[vdW-DF-cx] S2Te (No. 164): net magnetic moment = 0.00 μB per atom